DFT results

Compound	Space group	System	Functional	Remark	Activation energy for migration [eV]
zinc-blende gallium(III) antimonide	F4̄3m, No. 216	hydrogen hopping between interstitial positions, path: the lowest for long-range travel, charge +1	HSE06	not checked against measurements	0.56